Simulation summary

| crystal | space group | theory | result | expt. |
|---|---|---|---|---|
| orthorhombic SrSc2S4 | #62 | r2SCAN+rVV10 | mass per unit volume 3.38 g/cm³; formation energy with respect to competing phases -48 meV per atom; E_coh 5.58 eV atom⁻¹ | - |
| rhombohedral Bi2GeTe4 | #166 | vdW-DF3-opt2 | mass per unit volume 7.35 g/cm³; formation energy with respect to competing phases 4 meV per atom | density = 7.512 g/cm³ (trigonal, calculated from X-ray cell) |